Calculated properties

formula  symmetry  method  remark  elongation of the equilibrium shape  flatness of the equilibrium shape  share of the equilibrium shape on its main form of face [%]  mean surface energy of the equilibrium shape [J/m²]  formation energy of a 5 nm particle [eV per atom]  sphericity of the equilibrium shape
SnTaO$_3$  No. 5  r2SCAN  with most of the surface rearranged  1.11  1.561  22  0.63  -2.273  0.90